Calculated properties

ωB97M-V//r2SCAN+rVV10 gives the ligand transfer O* + Hacnac → O-H* + acnac* (acnac = 4-iminopent-2-en-2-olate), which hands acnac to a top Hf atom (originally bonded to 6 O) on clean m-HfO$_2$(-111) (1.31 nm² surface cell) (remark: not checked against measurements) an adsorption energy before reaction (negative if bound) of -2.30 eV, an energy change from the separated reactants to the product of -2.47 eV and a ΔE$_{rxn}$ (reactants at infinite separation → product, lowest-energy surface found) of -2.74 eV.

HSE06-D3(BJ)//r2SCAN+rVV10 with a ωB97M-V cluster correction predicts that the etch step (*N)2(*NH)SiCl + HCl(g) → (*N)(*NH)SiCl2 + *NH (HCl breaking the Si-N back bond (to *N)) on β-Si3N4(0001) with 6.0 Cl and 6.0 NH per nm² (1.50 nm² cell) (remark: not checked against measurements) has a reactant adsorption energy (negative if bound) of -0.15 eV.

r2SCAN+rVV10 predicts that the etch step (*Si)(*SiH)2Si• + Cl2(g) → (*Si)(*SiH)2SiCl + Cl(g) (the dangling bond taking Cl from Cl2) on (110) surface of silicon with every outermost atom terminated by a single hydrogen atom (1.25 nm² surface cell) (remark: not checked against measurements; without the halogen atom's spin-orbit coupling) has a reactant adsorption energy (negative if bound) of -0.25 eV.

r2SCAN+rVV10 predicts that the etch step (*O)2SiCl2 + HCl(g) → (*O)SiCl3 + *OH (HCl breaking the Si-O back bond; once the site has reacted with 1 HCl) on α-cristobalite SiO2(101) with 4.9 single silanols per nm² (1.63 nm² cell) (remark: not checked against measurements) has a reactant adsorption energy (negative if bound) of -0.44 eV, an E$_{rxn}$ (product minus isolated reactants) of 0.70 eV and a reaction energy ΔE at the best site identified (product minus isolated reactants) of -0.01 eV.

HSE06-D3(BJ)//r2SCAN+rVV10 predicts that the etch step (*Ge)(*GeH)(*Si)Si(OH) + HBr(g) → (*Ge)(*Si)SiBr(OH) + *GeH2 (HBr breaking the Si-Ge dimer bond) on Si0.5Ge0.5(100), with OH on each dimer's Si and H on its Ge, on alternate sides of the row (at the Si that starts bonded to O at 1.66, Si at 2.36, Ge at 2.40 and Ge at 2.46 Å, whose 2.46 Å bond breaks, 1.22 nm² cell) (remark: not checked against measurements; one random arrangement of the alloy) has a reactant adsorption energy (negative if bound) of -0.50 eV and an E$_{rxn}$ (product minus isolated reactants) of -1.12 eV.

HSE06-D3(BJ)//r2SCAN+rVV10 predicts that the reaction Si2H6(g) → SiH3* + SiH3* (dissociative adsorption; SiH3 goes to the Si atom and SiH3 to the C atom) at two bonded surface atoms (bare Si and bare C) on 4H-SiC(11-20) with all other surface sites terminated by H (1.07 nm² supercell) (remark: not checked against measurements) has a reactant adsorption energy (negative if bound) of -0.85 eV and a relative energy of the product (non-interacting reactants taken as zero) of -2.83 eV.

ωB97M-V//r2SCAN+rVV10 gives the ligand transfer F* + BFCl2 → Cl* + BF2Cl, which hands Cl to a top Li atom (originally bonded to 5 F) on LiF surface with (100) orientation (1.18 nm² surface cell) (remark: not checked against measurements) an adsorption energy before reaction (negative if bound) of -0.93 eV, an energy of reaction between the separated reactants and the separated products of -0.39 eV, a reaction energy from the separated reactants to the adsorbed products, before desorption of -0.71 eV and a reaction energy of the product desorption step of 0.32 eV.

HSE06-D3(BJ)//r2SCAN+rVV10 gives the etch step (*Ge)3GeI + HI(g) → (*Ge)2GeI2 + *GeH (HI breaking the Ge-Ge back bond) on mono-H-terminated Ge(111), one H per top-layer Ge (1.25 nm² surface cell) (remark: not checked against measurements) an adsorption energy before reaction (negative if bound) of -0.34 eV and a ΔE (separated reactants → product, best site) of 0.55 eV.

rev-vdW-DF2//r2SCAN+rVV10 gives the reaction InCH3(g) + NH2* → NH(InH(CH3))* (insertion in a surface bond) at a surface Al atom on H/AlN(0001), with the reaction site excluded from the H coverage (H-covered to 0.75 monolayer, next to an H-covered Al, 1.00 nm² periodic surface cell) (remark: not checked against measurements; the surface rearranged as it relaxed) an adsorption energy before reaction (negative if bound) of -2.22 eV and an energy change on going from the separated reactants to the product of -1.10 eV.